DFT results

SiGe (R3m, rhombohedral), neutral interstitial silicon (Si_{i}), +0.5% equibiaxial strain in (0001) ∥ cubic {111}, supercell size: 32 atoms, μ at the Si-rich limit | DFT (r2SCAN) (remark: doubtful: it includes the strain energy of another functional's geometry) | formation energy E_f 4.24 eV
In2AlN3 (Cmc21), (100) surface, 15.3 Å film | DFT (PBEsol) | surface energy γ 1.62 J/m2
(11-20) GaAlAsSb surface (P3m1, trigonal), film thickness 6.3 Å | DFT (PBE) | theoretical direct band gap 0.893 eV
CoNiSi (Pnma), (010) surface, 7.3 Å film | DFT (PBE) | mean density of states in a window of roughly ±0.2 eV centred on EF 1.019 states/eV per atom